DFT results

Crystal & Case & Theory & Remark & Binding energy offset of the ruthenium 3d5/2 photoemission peak from the substrate's own peak [eV] & Initial-state component of the Ru 3d5/2 binding energy shift with respect to the substrate line [eV] & Ru 3d5/2 XPS shift due to final-state effects, measured from the substrate's own peak [eV] \\
\hline
bare RuAl(110) & Ru atom (in C12H13Ru; bonded to 7 C, and to 2 Al and Ru of the surface) of reacted (benzene)(1,3-cyclohexadiene)ruthenium (split into C12H13Ru (on Al and Ru) and H (on Ru)), coverage 1.00 per nm² & r2SCAN ΔSCF on r2SCAN+rVV10 geometries & its lab check passed, but had no case like this; other products may be lower; less sure for a transition metal in a compound & 1.18 & 0.97 & 0.21 \\